First-principles data

CoSbO4(110) (No. 74), film thickness 6.3 Å by HSE03 => ionization energy 7.33 eV
PtVSe2Te2 (No. 6) by HSE06 => largest spin moment on one atom 1.444 μB
2H-AlN(11-20), film thickness 6.3 Å by PBE => surface energy 2.19 J/m²
MgSiO3 (C2/m) by PBE => electron effective mass 0.38 electron masses